Simulation summary

Crystal & Case & Method & Remark & lg(r/s⁻¹) per vacant site for reaction from the gas phase at 100 °C and 1 Torr & lg(r/s⁻¹) per vacant site for reaction from the gas phase at 200 °C and 1 Torr & lg(r/s⁻¹) per vacant site for reaction from the gas phase at 300 °C and 1 Torr & lg(r/s⁻¹) per vacant site for reaction from the gas phase at 400 °C and 1 Torr & Common logarithm of the rate coefficient in s⁻¹ for reaction from the adsorbed state at T = 100 °C & Common logarithm of the rate coefficient in s⁻¹ for reaction from the adsorbed state at T = 200 °C \\
\hline
Si(100)-(2×1), with one H on each dimer atom & reaction Si-H* + InCl3 → Si-InCl2* + HCl (ligand exchange on a hydrogen-ended surface), 1.18 nm² cell & transition-state theory on r²SCAN+rVV10 & not checked against measurements; a higher saddle may lie on the way; other bonds change too & -2.6 & -1.7 & -1.1 & -0.6 & -0.4 & 2.4 \\